Calculated properties

ωB97M(2)//PBE0-D3(BJ) gives the gas-phase reaction ZrCl(OMe)3 → ZrCl(OMe)2 + OMe (remark: not checked against measurements) a bond dissociation enthalpy at 298 K of 474.5 kJ/mol.
PBE0-D3(BJ) gives the gas-phase reaction V(NtBu)Et3 → V(NtBu)Et2 + Et a bond dissociation enthalpy at 298 K of 204.2 kJ/mol and a reaction entropy at 298 K and 1 bar of 178 J/(mol K).
CCSD(T)//PBE0-D3(BJ) predicts that the gas-phase reaction Mo(CO)5(NCMe) → Mo(CO)4(NCMe) + CO (NCMe: acetonitrile) has a bond dissociation enthalpy at 298 K of 147.3 kJ/mol.
ωB97M-V//PBE0-D3(BJ) gives the gas-phase reaction As(OMe)3 → As(OMe)2 + OMe (remark: not checked against measurements) a bond dissociation enthalpy at 298 K of 318.4 kJ/mol, a Gibbs energy of reaction at 298 K and 1 bar of 267 kJ/mol, a Gibbs energy of reaction at 500 K and 1 bar of 231 kJ/mol and a Gibbs energy of reaction at 700 K and 1 bar of 195 kJ/mol.
ωB97M(2)//PBE0-D3(BJ) predicts that the gas-phase reaction AlCl(OiPr)2 → AlCl(OiPr) + OiPr (remark: not checked against measurements) has a bond dissociation enthalpy at 298 K of 480.1 kJ/mol.
ωB97M(2)//PBE0-D3(BJ) predicts that the gas-phase reaction AlMe3(NMe3) → AlMe3 + NMe3 (remark: this method missed its lab check) has a bond dissociation enthalpy at 298 K of 116.8 kJ/mol.
ωB97M-V//PBE0-D3(BJ) predicts that the gas-phase reaction SnMe3(CH2tBu) → SnMe3 + CH2tBu has a bond dissociation enthalpy at 298 K of 283.7 kJ/mol, a Gibbs energy of reaction at 298 K and 1 bar of 226 kJ/mol, a Gibbs energy of reaction at 500 K and 1 bar of 185 kJ/mol and a Gibbs energy of reaction at 700 K and 1 bar of 145 kJ/mol.
r2SCAN-D4//PBE0-D3(BJ) gives the gas-phase reaction GeMe3(NCO) → GeMe3 + NCO (remark: not checked against measurements) a bond dissociation enthalpy at 298 K of 424.1 kJ/mol.
ωB97M(2)//PBE0-D3(BJ) predicts that the gas-phase reaction GeMe3(SiH3) → GeMe2(SiH3) + Me has a bond dissociation enthalpy at 298 K of 329.9 kJ/mol.
PBE0-D3(BJ) gives the gas-phase reaction Ni(MeCp)2 → Ni(MeCp) + MeCp (remark: not checked against measurements) a bond dissociation enthalpy at 298 K of 340.4 kJ/mol and a reaction entropy at 298 K and 1 bar of 193 J/(mol K).
PBE0-D3(BJ) gives the gas-phase reaction Zr(OH)(OMe)3 → Zr(OH)(OMe)2 + OMe (remark: not checked against measurements) a bond dissociation enthalpy at 298 K of 447.8 kJ/mol and a reaction entropy at 298 K and 1 bar of 166 J/(mol K).
PBE0-D3(BJ) predicts that the gas-phase reaction LaCp3(thf) → LaCp3 + THF (thf: tetrahydrofuran) (remark: not checked against measurements) has a bond dissociation enthalpy at 298 K of 70.4 kJ/mol and a reaction entropy at 298 K and 1 bar of 167 J/(mol K).